DFT results

| compound | space group | system | method | remark | result |
|---|---|---|---|---|---|
| Ti2PtCuAl2 | P-6m2 | (11-20) slab, d_slab = 6.5 Å | MS-B86bl | doubtful: it includes the strain energy of another functional's geometry | surface energy σ 1.88 J/m² |
| TaO | Pm-3m | (110) surface, 6.9 Å film | HSE06 hybrid DFT | - | DOS within ~0.2 eV of EF 0.335 states/eV per atom |
| Nb2Cr3Al | R-3m | - | HSE06 hybrid DFT | - | DOS within ~0.4 eV of EF 0.430 states/eV per atom |
| TiPt2Cu | P4/mmm | - | r2SCAN meta-GGA | - | calculated band gap 0.00 eV |